Calculated properties

[r²SCAN+rVV10] bare TiN film surface, (100) orientation, reaction MoO2Cl2 → MoO2Cl* + Cl* (dissociative adsorption), cell cross-section 1.16 nm² parallel to the surface: zero-point correction to the activation barrier (from the adsorbed state) = 0.00 eV, zero-point correction to the transition-state energy (relative to the separated reactants) = 0.03 eV, zero-point correction to the adsorption energy before reaction = 0.04 eV, zero-point correction to the reaction energy (from the separated reactants to the product) = 0.04 eV
[optB88-vdW//rev-vdW-DF2] MoO(OH)Cl_ads → MoOCl_ads + OH_ads on Mo₂N(001) (β phase, Mo/N surface termination) (remark: the same calculation in rev-vdW-DF2 missed its lab check): activation barrier from the adsorbed reactant = 0.56 eV
[r²SCAN+rVV10] substrate-free ZrO₂ film 5 cation layers thick, cut parallel to the (010) plane of the non-polar Pbcn crystal, 5.0 x 5.6 x 5.2 Å reference cell for hkl, uncovered surfaces (remark: not checked against measurements; the Pbcn crystal isn't quite a minimum; it may have no barrier to the lower form; only metastable): mean bond length in cation layer 1 (counted from the face with the higher vacuum level) = 2.049 Å, mean bond length in cation layer 2 (counted from the face with the higher vacuum level) = 2.094 Å, mean bond length in cation layer 3 (counted from the face with the higher vacuum level) = 2.095 Å, mean bond length in cation layer 4 (counted from the face with the higher vacuum level) = 2.094 Å, mean bond length in cation layer 5 (counted from the face with the higher vacuum level) = 2.049 Å
[r²SCAN + Boltzmann transport with a constant mean free path] La₃TiSb₅ (#193), r2SCAN-relaxed structure (remark: this method missed its lab check; without dispersion, so weakly bound layers or chains may lie too far apart; the mean Hall coefficient's sign depends on the scattering that is assumed; so anisotropic that a polycrystal's value can lie far from the mean): ordinary weak-field Hall coefficient at 295 K (negative if electron-like) (field along a) = 7.58 ×10⁻¹⁰ m³/C, ordinary weak-field Hall coefficient at 295 K (negative if electron-like) (field along c) = -16.9 ×10⁻¹⁰ m³/C, ordinary weak-field Hall coefficient at 295 K (negative if electron-like) (averaged over directions) = -0.587 ×10⁻¹⁰ m³/C
[HSE06 (relaxed in HSE06) + transition-state theory with r²SCAN prefactors] hydrogen interstitial defect in a-In-Ga-O, In/Ga = 1/2, structure 8, 180 atoms per cell (remark: a learned potential made the glass; the activation energy is too high, to judge by measurements): log10 of the defect's diffusivity in cm²/s (charge +1, at 100 °C) = -23.6, log10 of the defect's diffusivity in cm²/s (charge +1, at 200 °C) = -18.8, log10 of the defect's diffusivity in cm²/s (charge +1, at 300 °C) = -15.7, log10 of the defect's diffusivity in cm²/s (charge +1, at 400 °C) = -13.4
[rev-vdW-DF2] reaction BOCH(CH2N(CH3)2)(CH3)* → dmap* + B* on Cu(111), dmap: 1-dimethylamino-2-propoxide: B-O distance in the transition state (breaking bond) = 2.27 Å, magnitude of the transition state's imaginary frequency (rigid slab) = 133 cm-1, net Bader charge on the adsorbate in the transition state = -0.47 e, zero-point correction to the forward barrier = -0.05 eV
[ωB97M-V//ωB97X-D3(BJ)] gas-phase dissociation NEt2⁺ (rearranged) → CH3CH2NCH2⁺ + CH3, parent molecule: diethylaminyl radical (remark: not checked against measurements): dissociation energy at 0 K = 4.78 eV
[harmonic transition-state theory on optB88-vdW//rev-vdW-DF2] the reaction SiH3CH3* → CH3* + SiH3* on Si-terminated tetragonal WSi2(112) (remark: the same calculation in rev-vdW-DF2 missed its lab check on barriers): log10 of the forward rate constant in s⁻¹ (200 °C) = -2.7, log10 of the forward rate constant in s⁻¹ (300 °C) = -0.3, log10 of the forward rate constant in s⁻¹ (400 °C) = 1.4, log10 of the backward rate constant in s⁻¹ (300 °C, per site at unit coverages) = -9.9, log10 of the reaction probability per collision from the gas (300 °C) = -11.9
[transition-state theory on rev-vdW-DF2//r²SCAN+rVV10] bare Ru(0001) surface, reaction [C4H7O]* + Hf(NMe2)4 → NMe2* + [C4H7O]Hf(NMe2)3* (Hf(NMe2)4 = tetrakis(dimethylamido)hafnium) at a full inhibitor layer of butanal (bound by butanal → C4H7O* + ½ H2; 3.8 per nm²), less one molecule per cell,, 1.57 nm² slab cell, gas phase at 10 Pa (remark: not checked against measurements; from a constrained structure, not a true saddle; the product can fall back, so it assumes a further step that takes 1 s; with estimated vibrations): log10 of the net rate per site in s⁻¹, ignoring competing reactions (150 °C) = -5.8, log10 of the net rate per site in s⁻¹, ignoring competing reactions (250 °C) = -6.3, log10 of the net rate per site in s⁻¹, ignoring competing reactions (350 °C) = -8.1
[r²SCAN] amorphous In-Ga-Zn oxide (In:Ga:Zn = 2:1:2), O atom (bonded to 3 In and 1 Zn; 3.95 Å from the defect) at interstitial H (charge -1; as a hydroxyl; nearest metals Zn at 2.3 Å, In at 2.5 Å, Zn at 2.5 Å, In at 2.6 Å and Ga at 2.7 Å) (remark: such values missed their lab check; a learned potential made the glass; it may ionize in a larger cell; metals trap two of the electrons, and in HSE06 such forms are almost never as stable as charge +1; includes a lasting rearrangement of the glass): quadrupole coupling C_Q of ¹⁷O = -1.83 MHz, field-gradient asymmetry η = 0.60
[transition-state theory on PBE0-D3(BJ)] gas-phase reaction PH2(tBu) + NH3 → PH(tBu)(NH2) + H2 (remark: not checked against measurements; the barrier from the reactants' complex may be much higher): log10 of the rate per molecule in s⁻¹ under 100 Pa of the co-reactant (200 °C) = -23.7, log10 of the rate per molecule in s⁻¹ under 100 Pa of the co-reactant (300 °C) = -19.2, log10 of the rate per molecule in s⁻¹ under 100 Pa of the co-reactant (400 °C) = -16.0
[r²SCAN+rVV10//rev-vdW-DF2] surface reaction SiH₄* + Cl* → SiH₃* + HCl* on the Si-terminated Mo₃Si(110) surface (remark: the same calculation in rev-vdW-DF2 missed its lab check): activation barrier from the separately adsorbed reactants = 1.44 eV
[PBEsol] body-centered cubic Ta, Ir substitutional (Ir_Ta) (remark: this method missed its lab check): isotropic principal value of the elastic dipole (positive if it expands the crystal) = -6.5 eV
[r²SCAN+rVV10] molybdenite (MoS₂) (#194), Al on the Mo site (Al_Mo) (remark: this charge state isn't settled): Bader charge of the Al atom (defect charge 0) = 2.38 e, Bader charge of the Al atom (defect charge -1) = 2.38 e
[rev-vdW-DF2//r²SCAN+rVV10] AlN(10-10), with one NH2 on each top Al and one H on each top N, after replacing 4.3 NH2 per nm² by Cl, 0.93 nm² cell: shift of the vacuum level from the unmodified surface (against the potential deep in the slab) = 0.64 eV
[RPBE//rev-vdW-DF2] Ti(CH3NCH2)(N(CH3)2)3 adsorbed on Al-terminated Al3Ti(110) (remark: the same calculation in rev-vdW-DF2 missed its lab check): formation energy (against Ti(s), CH4(g), NH3(g) and H2(g)) = 8.66 eV
[r²SCAN with HSE06 band edges] zinc blende AlAs (#216), Gd on the Al site (Gd_Al), at the chemical-potential limit giving the lowest formation energy, Δμ(Gd) = -2.36 eV, Δμ(Al) = 0 eV (elemental references) (remark: the guest's 4f shell is frozen; not checked against measurements): formation energy with Fermi level at valence band top (charge 0) = 2.19 eV, formation energy with Fermi level in mid gap = 2.19 eV
[LDA on r²SCAN geometries] GaSb (#216), intrinsic stacking fault (ISF) on (111), 2% biaxial compressive strain in the plane (remark: not checked against measurements): fault energy = 36.0 mJ/m²
[optB88-vdW//rev-vdW-DF2] layer of Cl adatoms on the Si-terminated TiSi(210) surface (b < c < a setting), 0.97 nm² of surface per periodic cell (remark: not checked against measurements): mean formation energy per adsorbate (1.0 per nm², against Cl2(g)) = -2.39 eV, mean formation energy per adsorbate (2.1 per nm², against Cl2(g)) = -2.39 eV, mean formation energy per adsorbate (3.1 per nm², against Cl2(g)) = -2.35 eV, mean formation energy per adsorbate (4.1 per nm², against Cl2(g)) = -2.34 eV, mean formation energy per adsorbate (6.2 per nm², against Cl2(g)) = -2.20 eV, mean formation energy per adsorbate (7.2 per nm², against Cl2(g)) = -2.13 eV
[ωB97M-V//ωB97X-D3(BJ)] dissociative electron capture by gaseous CClI₃ to give CI₃ + Cl⁻ (remark: not checked against measurements): thermochemical threshold energy at 0 K = -0.74 eV
[r²SCAN-D4//PBE0-D3(BJ)] gas-phase reaction LaCp2(NMe2) → LaCp2 + NMe2 (remark: not checked against measurements): bond dissociation enthalpy at 298 K = 314.9 kJ/mol
[r²SCAN-D4/SMD//B3LYP-D4 with no outer waters] complexation equilibrium [Ni(H₂O)₆]²⁺ + C₂H₂N₃⁻ ⇌ [Ni(C₂H₂N₃)(H₂O)₅]⁺ + H₂O in water, ligand, in any protonation state: 1,2,4-triazole (remark: the same calculation in ωB97M-V/SMD missed its lab check; the method's mean absolute error on like measurements is 8.8 log units): log10 of the binding constant at 25 °C = 11.8
[LAK on r²SCAN geometries] amorphous InGaZnO4 of low density (5.53 g/cm³), In atom (neighbours O at 2.01, 2.02, 2.10 and 2.24 Å; nearest metal Zn at 3.09 Å; 2.17 Å from the defect) at an O vacancy (charge +2; the missing O was bonded to 2 In and 1 Ga; nearest metals In at 2.2 Å, Ga at 2.3 Å, In at 2.4 Å, In at 3.3 Å and Ga at 3.6 Å) (remark: such values missed their lab check, which had only other elements; a learned potential made the glass): quadrupole coupling C_Q of ¹¹⁵In = 390 MHz, field-gradient asymmetry η = 0.70
[r²SCAN+rVV10] rutile TiO₂ with 1 Al_Ti and 1 H_i per 8-f.u. cell, coherent epitaxial (101) film on MoO₂, most stable of the arrangements tested, P1 structure, in the ideal rutile frame (remark: not checked against measurements; for one orientation of the dopants; undoped rutile TiO2 comes out much too soft; includes local shifts around the defects): mean polar displacement of Ti along a = 0.009 Å, mean polar displacement of Ti along b = 0.119 Å, mean polar displacement of Ti along c = 0.047 Å
[ωB97M-V//ωB97X-D3(BJ)] gas-phase dissociation APTES⁺ → CH3CH2OSi(OCH2CH3)CH2CH2CH2NH2⁺ (rearranged) + OEt, parent molecule: (3-aminopropyl)triethoxysilane (remark: not checked against measurements; a structure keeps a stray imaginary mode): dissociation energy at 0 K = 0.90 eV
[transition-state theory on rev-vdW-DF2//r²SCAN+rVV10] methylated amorphous SiO₂ with 2.8 Si-CH₃/nm² and 1.4 OH/nm² (model of SiOCH), reaction O-H* + HfCl4 → O-HfCl3* + HCl at a full inhibitor layer of butylphosphonic acid (bound by BuPO3H2 + OH* → PC4H10O3* + H2O; 0.7 per nm²), 1.45 nm² slab cell, gas phase at 10 Pa (remark: not checked against measurements; one patch of a glass that a learned potential made; the slab may have a lower form; with estimated vibrations): log10 of the net rate per site in s⁻¹, ignoring competing reactions (150 °C) = -7.1, log10 of the net rate per site in s⁻¹, ignoring competing reactions (250 °C) = -3.4, log10 of the net rate per site in s⁻¹, ignoring competing reactions (350 °C) = -2.3
[r²SCAN] amorphous In-Ga-Zn oxide (In:Ga:Zn = 1:1:2), O atom (bonded to 1 Ga and 2 Zn; to 1 In, 1 Ga and 2 Zn without the defect; 2.75 Å from the defect) at interstitial H (charge -1; as H on metal; nearest metals Zn at 1.7 Å, In at 1.9 Å, Zn at 2.7 Å, Ga at 2.9 Å and Zn at 3.4 Å) (remark: such values missed their lab check; a learned potential made the glass; usually not the lowest form at this charge; includes a lasting rearrangement of the glass): quadrupole coupling C_Q of ¹⁷O = -2.88 MHz, field-gradient asymmetry η = 0.32
[rev-vdW-DF2//r²SCAN+rVV10] bare W(110) surface, reaction [S]* + Hf(NMe2)4 → NMe2* + [S]Hf(NMe2)3* (Hf(NMe2)4 = tetrakis(dimethylamido)hafnium) at a full inhibitor layer of butanethiol (bound by BuSH → C4H9* + S* + ½ H2; 2.7 per nm²), cell footprint 1.48 nm² (remark: not checked against measurements): reaction energy (from the separated reactants to the adsorbed products) = 0.19 eV
[r²SCAN] IrSi (#62), suspended (100)-oriented film, 0.83 nm in thickness,, atomic layers: 9, termination: Si on Ir (both surfaces), as-cut outer layer spacing: 1.00 Å, temperature: 300 K, current direction: [010], projection: atomic spheres: share of the ballistic conductance (layer 1 from the top, Si) = 2.1 %, share of the ballistic conductance (layer 2 from the top, Ir) = 30.5 %, share of the ballistic conductance (layer 3 from the top, Si) = 1.1 %, share of the ballistic conductance (layer 4 from the top, Si) = 1.3 %, share of the ballistic conductance (layer 5 from the top, Ir) = 30.0 %
[PBEsol] clean RuO₂(110) surface with an adsorbed Cu_3 cluster, most stable three-dimensional or standing geometry (remark: the slab's magnetism may be an artefact): shortest Cu-Cu distance within the cluster = 2.27 Å, shortest distance to a surface O atom = 1.86 Å, net Bader charge on the cluster = 0.84 e, net Hirshfeld spin moment on the cluster = 0.0 μB, adhesion energy against the free cluster frozen in this shape (positive if bound) = 5.07 eV
[DD-PBE0 on r²SCAN geometries] an extra Cd atom in organosilicate glass (SiCOH) with CH2 as a quarter of its bridges, Fermi level at mid-gap (remark: not checked against measurements; the glass is a bond-switching model; no lower charge was tried): most stable charge state = 0.00 e
[ωB97M-V/SMD//B3LYP-D4] aqueous process yielding Si(NH₂)₃(OP(O)(OH)₂) + SiH₃(OH) from Si(NH₂)₃(OSiH₃) + H₃PO₄, non-ionized species at 1 mol·L⁻¹ in pure water, solvent not modeled explicitly (remark: checked against only a few measurements): Gibbs energy of reaction at 25 °C = -27.8 kJ/mol, electronic energy of reaction = -39.9 kJ/mol